Q: What does r²SCAN+rVV10 give for the reaction BCl* → B* + Cl* (decomposition of an adsorbed fragment; the group's Cl moves to a surface Ge atom that is bonded to its site) bridging neighbouring atoms of two dimers in one row (Si and Si) on otherwise clean pseudomorphic Si<sub>0.5</sub>Ge<sub>0.5</sub>(001)-2×1 on Si (−2.0% in-plane strain) (2.36 nm² surface cell) (remark: this method missed its lab check on barriers; a state with two lone dangling bonds may have a lower, spin-polarized form; one random arrangement of the alloy; the reference surface relaxed to a lower form)?
A: The activation barrier is 1.39 eV and the reverse barrier is 0.98 eV.